the gas-phase reaction Zn(tBu)2 → ZnH(tBu) + Me2C=CH2
functional: PBE0-D3(BJ)
remark: not checked against measurements
reaction enthalpy at 298 K: 79.3 kJ mol⁻¹
reaction entropy at 298 K and 1 bar: 166 J/(mol K)